Computed values

* underdense amorphous InGaZnO<sub>4</sub> of density 5.24 g/cm³, Ga atom (neighbours O at 1.85, 1.85, 1.86 and 1.93 Å; nearest metal Ga at 3.02 Å; 2.45 Å from the defect) at interstitial H (charge +1; as a hydroxyl; nearest metals Ga at 2.5 Å, Zn at 2.7 Å, In at 2.9 Å, Ga at 3.0 Å and In at 3.0 Å): LAK ΔSCF on r²SCAN geometries (remark: not checked against measurements; a learned potential made the glass; without the cell's charged background, about 0.2 eV higher per unit of positive charge) ΔBE(Ga 2p) relative to the Ga mean in the defect-free film 0.62 eV